DFT results

| Compound | Symmetry | System | Method | Remark | Result |
|---|---|---|---|---|---|
| monoclinic ordered Mg$_{0.5}$Zn$_{0.5}$O | Cm | neutral O vacancy (site 3 of 8), supercell size: 32 atoms, reference: pure elements | r2SCAN+D3(BJ)-ATM | doubtful: it includes the strain energy of another functional's geometry | energy of formation 5.3 eV |
| WC-type vanadium nitride | - | (11$\bar{2}$0) facet, film 4.1 angstroms in thickness | RPBE | - | electronic DOS in a window of about ±0.2 eV centered on the Fermi energy 1.045 states/eV per atom |